Calculated properties

DFT-r2SCAN predicts that orthorhombic Y3Ag3Ga8 (Immm) has a volume of 18.8 Å³ per atom.